Relaxed structures from a DFT study of S on Zn's site at the Zn core of the 30° Shockley partial in ZnS (F-43m)

They can include metastable forms and reference structures, such as a clean host or a free molecule. Learned potentials proposed many of the starting structures, and made any amorphous part.

The defect in the dipole's cell (S289Zn287), relaxed in r2SCAN:
576
Lattice="20.4859 -18.6917 0.9476 19.2474 18.6917 -1.1336 0 0 15.2456" pbc="T T T"
Zn 12.669 9.687 -0.465
Zn 25.9 9.764 -0.506
S 12.689 12.051 -0.476
S 25.898 12.071 -0.477
S 21.551 5.83 -0.352
Zn 17.109 6.579 -0.358
Zn 23.73 6.631 -0.406
S 17.103 8.922 -0.397
S 23.715 8.951 -0.428
Zn 19.304 9.707 -0.388
S 19.318 12.043 -0.377
Zn 14.907 12.816 -0.404
Zn 21.523 12.842 -0.398
Zn 21.605 3.503 -0.268
S 21.554 15.172 -0.34
Zn 17.177 15.94 -0.317
S 24.005 -0.415 -0.066
Zn 19.604 0.387 -0.085
Zn 26.134 0.424 -0.107
Zn 12.992 0.331 -0.02
S 22.002 -3.505 0.093
Zn 17.558 -2.722 0.094
Zn 24.194 -2.749 0.113
S 15.389 -3.51 0.171
S 28.752 -3.437 0.212
Zn 28.741 -5.825 0.304
S 13.264 -6.64 0.366
Zn 11.035 -2.727 0.394
S 11.072 -9.678 0.505
Zn 30.986 -2.733 0.495
Zn 8.854 -5.834 0.564
S 8.841 -3.54 0.643
S 35.43 -3.52 0.594
Zn 4.52 -2.71 0.746
S 37.753 -0.407 0.735
S 31.177 -0.322 0.702
S 4.584 -0.377 0.849
Zn 35.588 0.393 0.769
Zn 2.425 0.408 0.909
Zn 9.14 0.308 0.966
S 35.752 2.721 0.959
Zn 4.842 3.515 1.091
Zn 31.352 3.683 1.126
S 9.329 2.675 1.221
Zn 29.24 0.65 1.298
S 31.444 5.952 1.25
Zn 7.128 6.591 1.254
S 29.196 2.893 1.381
S 11.564 5.763 1.415
Zn 26.986 6.694 1.409
S 13.778 8.91 1.446
S 27.006 8.995 1.397
Zn 24.815 12.867 1.441
Zn 11.576 3.374 1.465
S 24.829 5.855 1.513
Zn 13.767 6.548 1.494
S 20.416 8.937 1.517
Zn 15.984 9.688 1.5
Zn 22.61 9.735 1.484
S 16.006 12.038 1.501
S 22.614 12.059 1.501
Zn 18.219 12.817 1.528
S 16.116 2.71 1.611
Zn 18.298 3.486 1.641
Zn 24.848 3.54 1.597
S 18.242 5.822 1.555
Zn 20.431 6.606 1.552
S 18.259 15.157 1.582
Zn 20.477 15.958 1.572
S 22.705 2.712 1.659
S 20.724 -0.402 1.837
S 27.326 -0.382 1.833
Zn 16.311 0.377 1.823
Zn 22.886 0.389 1.822
S 14.167 -0.408 1.891
S 23.09 -15.946 2.018
Zn 18.725 -15.171 2.044
S 18.685 -3.504 2.007
S 25.358 -3.489 2.038
Zn 20.866 -2.732 1.987
S 18.782 -12.84 2.135
S 25.381 -12.829 2.117
Zn 20.992 -12.051 2.103
S 20.998 -9.715 2.123
Zn 23.204 -8.943 2.128
S 23.191 -6.6 2.092
Zn 18.747 -5.829 2.092
Zn 25.395 -5.844 2.127
Zn 14.26 -2.723 2.074
Zn 27.565 -2.75 2.082
Zn 14.428 -12.014 2.228
S 27.628 -9.736 2.193
Zn 16.596 -8.925 2.171
S 16.558 -6.61 2.152
S 29.851 -6.607 2.226
S 14.397 -9.714 2.263
Zn 29.842 -8.982 2.281
Zn 12.159 -5.858 2.281
S 12.124 -3.575 2.265
Zn 9.954 -8.907 2.433
Zn 32.07 -5.867 2.368
S 32.1 -3.494 2.405
S 9.951 -6.615 2.461
Zn 34.347 -2.762 2.51
S 5.583 -3.51 2.639
Zn 7.797 -2.695 2.571
S 34.472 -0.411 2.665
Zn 32.343 0.44 2.665
Zn 38.874 0.39 2.652
S 1.312 -0.394 2.803
S 7.837 -0.389 2.751
Zn 5.709 0.404 2.759
S 32.475 2.755 2.913
Zn 34.699 3.536 2.871
S 5.938 2.744 2.996
Zn 8.207 3.435 3.111
S 8.225 5.807 3.166
Zn 30.326 6.709 3.181
Zn 28.091 3.649 3.316
S 28.13 5.935 3.294
Zn 10.45 6.543 3.303
S 10.458 8.918 3.251
Zn 12.668 9.68 3.342
Zn 25.9 9.767 3.317
S 12.689 12.042 3.327
S 25.897 12.074 3.34
S 12.764 2.67 3.414
S 14.91 5.807 3.412
Zn 23.722 6.639 3.423
S 17.101 8.923 3.409
S 23.713 8.957 3.39
Zn 19.303 9.708 3.422
S 19.316 12.043 3.431
Zn 14.909 12.799 3.408
Zn 21.522 12.841 3.412
S 25.989 2.744 3.496
Zn 14.951 3.456 3.495
S 21.547 5.833 3.467
Zn 17.108 6.581 3.452
S 21.554 15.171 3.468
Zn 17.179 15.934 3.495
S 19.43 2.714 3.565
Zn 21.598 3.506 3.557
S 10.932 -0.538 3.702
S 17.442 -0.399 3.745
S 24.023 -0.404 3.742
Zn 19.604 0.386 3.729
Zn 26.152 0.438 3.715
Zn 12.992 0.331 3.793
S 19.788 -15.967 3.94
Zn 22.007 -15.17 3.927
S 22.006 -3.502 3.904
Zn 17.557 -2.724 3.906
Zn 24.197 -2.742 3.925
S 22.072 -12.831 4.005
Zn 24.29 -12.059 4.023
Zn 17.693 -12.048 4.043
S 24.309 -9.711 4.037
Zn 19.889 -8.94 4.028
S 19.864 -6.609 3.999
S 26.527 -6.596 4.045
Zn 22.06 -5.839 3.99
S 15.39 -3.514 3.983
S 28.747 -3.448 4.024
S 15.483 -12.841 4.115
S 17.688 -9.724 4.07
Zn 26.525 -8.958 4.09
Zn 15.442 -5.827 4.062
Zn 28.738 -5.835 4.116
Zn 13.288 -8.944 4.183
S 13.266 -6.645 4.177
Zn 11.035 -2.727 4.209
S 11.076 -9.69 4.316
Zn 30.985 -2.772 4.319
Zn 8.854 -5.831 4.389
S 35.438 -3.543 4.41
S 8.84 -3.538 4.461
S 31.17 -0.391 4.544
Zn 4.52 -2.712 4.557
S 37.769 -0.415 4.551
Zn 35.603 0.382 4.589
S 4.586 -0.379 4.659
Zn 2.426 0.405 4.716
Zn 9.137 0.306 4.779
S 35.748 2.711 4.755
Zn 4.846 3.513 4.9
Zn 31.461 3.602 4.864
S 9.327 2.674 5.033
S 31.448 5.895 5.031
Zn 29.253 0.627 5.119
Zn 7.129 6.588 5.065
S 29.253 2.872 5.183
S 11.562 5.761 5.226
Zn 27.019 6.688 5.22
S 27.014 8.99 5.212
Zn 11.573 3.372 5.277
S 24.852 5.855 5.321
Zn 13.765 6.545 5.305
S 13.775 8.907 5.257
S 20.413 8.94 5.331
Zn 15.984 9.677 5.311
Zn 22.607 9.738 5.301
S 16.009 12.023 5.311
S 22.61 12.061 5.315
Zn 18.219 12.812 5.339
Zn 24.813 12.866 5.258
S 16.114 2.709 5.424
Zn 24.882 3.54 5.402
S 18.238 5.824 5.368
Zn 20.428 6.609 5.369
S 18.264 15.15 5.392
Zn 20.479 15.955 5.383
S 22.732 2.717 5.465
Zn 18.294 3.488 5.455
S 20.733 -0.399 5.647
S 27.328 -0.389 5.646
Zn 16.31 0.376 5.635
Zn 22.895 0.393 5.634
S 14.166 -0.411 5.702
S 23.098 -15.949 5.822
S 18.687 -3.506 5.818
S 25.354 -3.492 5.849
Zn 20.868 -2.73 5.798
Zn 18.713 -15.177 5.851
S 18.768 -12.845 5.939
S 25.382 -12.832 5.928
Zn 20.978 -12.055 5.912
S 20.99 -9.719 5.932
Zn 23.197 -8.946 5.938
S 23.186 -6.603 5.902
Zn 18.745 -5.832 5.903
Zn 25.39 -5.847 5.939
Zn 27.562 -2.759 5.894
Zn 14.259 -2.727 5.885
Zn 14.413 -12.04 6.039
S 27.626 -9.74 6.004
Zn 16.589 -8.935 5.983
S 16.557 -6.617 5.963
S 29.849 -6.618 6.037
S 14.395 -9.733 6.071
Zn 29.84 -8.99 6.092
Zn 12.159 -5.865 6.093
S 12.124 -3.581 6.077
Zn 9.969 -8.929 6.246
Zn 32.075 -5.895 6.18
S 32.111 -3.533 6.219
S 9.955 -6.631 6.276
Zn 34.351 -2.78 6.323
Zn 7.795 -2.696 6.388
S 5.58 -3.51 6.453
S 34.484 -0.433 6.48
Zn 32.355 0.425 6.479
Zn 38.889 0.387 6.464
S 1.325 -0.398 6.614
S 7.835 -0.391 6.565
Zn 5.706 0.403 6.572
S 32.489 2.729 6.721
Zn 34.704 3.507 6.685
S 5.935 2.743 6.809
Zn 8.205 3.432 6.924
S 8.224 5.805 6.978
Zn 30.359 6.658 6.975
Zn 28.134 3.62 7.135
S 28.151 5.911 7.105
Zn 10.449 6.54 7.115
S 10.456 8.913 7.063
Zn 25.908 9.758 7.131
S 12.689 12.032 7.148
S 12.762 2.668 7.226
S 14.907 5.805 7.225
Zn 23.737 6.635 7.232
S 17.098 8.923 7.224
S 23.717 8.954 7.201
Zn 12.667 9.673 7.158
Zn 19.299 9.709 7.235
S 19.312 12.044 7.246
S 25.899 12.067 7.153
Zn 14.912 12.779 7.218
Zn 21.517 12.842 7.226
S 26.014 2.739 7.301
Zn 14.948 3.455 7.307
S 21.556 5.834 7.275
Zn 17.104 6.581 7.266
S 21.551 15.172 7.283
Zn 17.186 15.926 7.306
S 19.437 2.716 7.372
Zn 21.609 3.506 7.361
S 10.931 -0.542 7.513
Zn 19.606 0.388 7.537
Zn 26.16 0.433 7.533
S 17.444 -0.4 7.554
S 24.028 -0.404 7.554
Zn 12.99 0.328 7.603
S 19.809 -15.97 7.733
Zn 22.02 -15.17 7.73
S 22.005 -3.503 7.715
Zn 17.557 -2.725 7.716
Zn 24.197 -2.742 7.738
S 22.071 -12.832 7.811
Zn 24.289 -12.06 7.832
S 24.306 -9.713 7.846
Zn 19.886 -8.943 7.839
S 19.863 -6.611 7.81
Zn 22.058 -5.84 7.802
S 15.39 -3.518 7.793
S 28.736 -3.467 7.835
S 15.483 -12.86 7.927
Zn 17.686 -12.057 7.853
S 17.686 -9.73 7.881
Zn 26.522 -8.963 7.901
S 26.52 -6.603 7.855
Zn 15.441 -5.832 7.871
Zn 28.732 -5.848 7.926
Zn 13.291 -8.957 7.988
S 13.266 -6.657 7.987
Zn 11.033 -2.73 8.018
S 11.088 -9.73 8.128
Zn 30.978 -2.817 8.12
Zn 8.857 -5.843 8.2
S 35.45 -3.569 8.215
S 8.84 -3.548 8.273
S 31.139 -0.451 8.314
Zn 4.516 -2.71 8.37
S 37.789 -0.426 8.359
Zn 35.621 0.37 8.398
S 4.585 -0.378 8.473
Zn 2.425 0.406 8.531
S 35.821 2.696 8.535
Zn 9.137 0.306 8.59
Zn 4.842 3.512 8.714
Zn 31.493 3.541 8.696
S 9.327 2.673 8.845
S 31.464 5.849 8.862
Zn 7.127 6.587 8.876
Zn 29.267 0.62 8.954
S 29.271 2.859 9.023
S 11.562 5.76 9.039
Zn 27.04 6.664 9.033
S 27.024 8.971 9.024
Zn 11.573 3.371 9.089
S 24.864 5.85 9.13
Zn 13.764 6.545 9.119
S 13.775 8.905 9.073
S 20.411 8.938 9.14
Zn 15.982 9.68 9.128
Zn 22.605 9.736 9.108
S 16.004 12.028 9.135
S 22.609 12.06 9.125
Zn 24.81 12.867 9.065
S 16.115 2.708 9.233
Zn 24.894 3.533 9.207
S 18.239 5.823 9.177
Zn 20.429 6.607 9.175
Zn 18.216 12.812 9.155
S 18.26 15.151 9.213
Zn 20.476 15.957 9.198
S 22.737 2.717 9.27
Zn 18.296 3.487 9.262
Zn 16.31 0.375 9.444
Zn 22.892 0.393 9.442
S 14.166 -0.412 9.512
S 20.73 -0.4 9.456
S 27.33 -0.392 9.464
S 23.092 -15.948 9.639
Zn 18.756 -15.176 9.646
S 18.686 -3.507 9.629
Zn 20.867 -2.73 9.609
S 18.779 -12.845 9.745
S 25.38 -12.832 9.739
Zn 20.985 -12.052 9.72
S 20.994 -9.717 9.742
Zn 23.2 -8.945 9.749
S 23.186 -6.602 9.713
Zn 18.744 -5.833 9.714
S 25.353 -3.494 9.661
Zn 27.561 -2.757 9.706
Zn 14.258 -2.728 9.694
Zn 14.42 -12.051 9.849
S 27.625 -9.742 9.814
Zn 16.591 -8.938 9.792
S 16.557 -6.62 9.774
S 29.848 -6.62 9.848
Zn 25.391 -5.848 9.75
S 14.398 -9.742 9.881
Zn 29.84 -8.992 9.904
Zn 12.157 -5.868 9.897
S 12.123 -3.584 9.886
Zn 32.071 -5.89 9.997
S 32.109 -3.528 10.041
Zn 9.982 -8.955 10.053
S 9.96 -6.653 10.086
Zn 34.373 -2.828 10.132
Zn 7.794 -2.695 10.195
Zn 32.387 0.29 10.188
S 5.579 -3.509 10.263
S 34.534 -0.499 10.284
Zn 38.882 0.387 10.279
S 32.655 2.522 10.339
S 1.32 -0.396 10.431
S 7.835 -0.39 10.375
Zn 5.707 0.404 10.384
Zn 34.736 3.481 10.443
S 5.934 2.744 10.622
Zn 8.205 3.434 10.736
S 8.224 5.807 10.79
Zn 30.344 6.634 10.761
S 28.162 5.882 10.93
Zn 10.449 6.543 10.928
S 10.456 8.917 10.876
Zn 25.902 9.76 10.927
S 12.764 2.668 11.037
Zn 28.177 3.573 11.022
S 14.909 5.805 11.037
Zn 23.733 6.631 11.031
S 17.1 8.922 11.037
S 23.714 8.951 11.007
Zn 12.667 9.678 10.971
Zn 19.301 9.708 11.047
S 12.689 12.039 10.963
S 25.898 12.068 10.958
Zn 14.91 12.792 11.046
Zn 21.519 12.842 11.037
S 26.011 2.738 11.107
Zn 14.95 3.454 11.117
S 21.553 5.831 11.081
Zn 17.106 6.579 11.076
S 19.314 12.043 11.058
S 21.552 15.172 11.095
Zn 17.179 15.933 11.123
S 19.435 2.715 11.179
Zn 21.607 3.504 11.163
S 10.932 -0.541 11.322
Zn 19.605 0.387 11.347
Zn 26.145 0.435 11.342
S 17.443 -0.398 11.364
S 24.016 -0.408 11.363
Zn 12.991 0.329 11.414
S 22.003 -3.504 11.526
Zn 17.557 -2.723 11.526
Zn 24.195 -2.745 11.549
S 19.797 -15.968 11.563
Zn 22.012 -15.171 11.55
S 22.072 -12.831 11.623
Zn 24.29 -12.06 11.644
Zn 19.893 -8.941 11.649
S 19.865 -6.61 11.621
Zn 22.06 -5.84 11.612
S 15.389 -3.513 11.603
S 28.742 -3.457 11.645
S 15.495 -12.868 11.735
Zn 17.695 -12.056 11.656
S 17.693 -9.727 11.691
S 24.308 -9.713 11.657
Zn 26.524 -8.961 11.711
S 26.525 -6.6 11.666
Zn 15.442 -5.827 11.68
Zn 28.736 -5.838 11.735
Zn 13.301 -8.946 11.788
S 13.265 -6.649 11.796
Zn 11.034 -2.73 11.827
Zn 30.976 -2.762 11.937
S 11.105 -9.752 11.952
Zn 8.855 -5.839 11.998
S 35.441 -3.552 12.062
S 8.84 -3.545 12.079
S 31.109 -0.379 12.115
Zn 4.517 -2.709 12.181
S 37.77 -0.415 12.18
Zn 35.602 0.381 12.2
S 4.584 -0.377 12.285
Zn 2.425 0.408 12.345
Zn 9.139 0.307 12.401
S 35.765 2.713 12.381
Zn 4.843 3.515 12.527
S 32.093 4.02 12.528
Zn 29.186 0.655 12.749
S 9.328 2.675 12.656
Zn 7.128 6.591 12.688
S 31.518 6.075 12.813
Zn 27.017 6.682 12.82
S 27.012 8.983 12.824
S 29.217 2.846 12.919
Zn 11.575 3.373 12.9
S 11.563 5.762 12.851
S 24.85 5.846 12.933
Zn 13.766 6.547 12.93
S 13.777 8.908 12.885
Zn 15.985 9.68 12.941
Zn 22.608 9.735 12.917
S 16.01 12.028 12.949
S 22.612 12.059 12.935
Zn 24.813 12.867 12.873
S 16.116 2.709 13.044
Zn 24.877 3.526 12.998
S 18.241 5.822 12.988
Zn 20.43 6.605 12.984
S 20.414 8.937 12.951
Zn 18.22 12.815 12.967
S 18.263 15.155 13.024
Zn 20.478 15.958 13.009
S 22.721 2.714 13.078
Zn 18.298 3.486 13.073
S 14.166 -0.41 13.324
S 20.727 -0.399 13.268
S 27.289 -0.425 13.273
Zn 16.311 0.376 13.256
Zn 22.889 0.391 13.252
S 18.688 -3.497 13.44
Zn 20.87 -2.727 13.42
S 23.092 -15.946 13.454
Zn 18.726 -15.174 13.471
Zn 20.986 -12.053 13.531
S 23.185 -6.607 13.525
Zn 18.757 -5.819 13.525
S 25.345 -3.507 13.472
Zn 27.552 -2.77 13.515
Zn 14.259 -2.725 13.506
S 18.777 -12.841 13.559
S 25.382 -12.829 13.551
S 20.995 -9.717 13.555
S 27.627 -9.736 13.627
Zn 16.628 -8.9 13.601
Zn 23.201 -8.948 13.56
S 16.568 -6.592 13.585
Zn 25.389 -5.856 13.561
Zn 14.551 -11.951 13.657
S 14.427 -9.667 13.694
Zn 29.841 -8.982 13.716
S 29.851 -6.607 13.661
Zn 12.158 -5.864 13.709
S 12.124 -3.58 13.697
Zn 9.96 -8.93 13.843
Zn 32.072 -5.871 13.806
S 32.102 -3.499 13.847
S 9.956 -6.634 13.886
Zn 34.331 -2.731 13.942
Zn 7.795 -2.694 14.004
Zn 32.267 0.476 13.981
S 5.581 -3.509 14.073
S 34.417 -0.354 14.09
Zn 38.881 0.394 14.09
S 1.316 -0.393 14.242
S 7.836 -0.389 14.186
Zn 5.708 0.406 14.195
Zn 34.786 3.574 14.295
S 5.936 2.745 14.433
S 32.47 2.927 14.354
Zn 8.206 3.436 14.547
S 8.225 5.809 14.602
Zn 28.027 3.59 14.698
S 28.081 5.902 14.742
Zn 10.45 6.546 14.738
Zn 30.217 6.736 14.717
S 10.459 8.922 14.686
S 12.765 2.67 14.848
S 14.911 5.806 14.847
S 25.925 2.725 14.947
Zn 14.952 3.455 14.929
S 19.434 2.714 14.993
S 10.933 -0.539 15.133
S 17.442 -0.397 15.178
S 19.789 -15.962 15.377
Zn 22.009 -15.167 15.362
S 22.072 -12.828 15.436
S 19.868 -6.604 15.434
Zn 22.064 -5.84 15.425
Zn 24.291 -12.057 15.456
Zn 17.734 -12.029 15.481
S 17.702 -9.709 15.506
S 24.311 -9.709 15.47
Zn 26.527 -8.955 15.524
Zn 19.903 -8.932 15.464
S 26.53 -6.593 15.479
Zn 15.442 -5.822 15.496
S 15.524 -12.81 15.565
Zn 13.296 -8.937 15.616
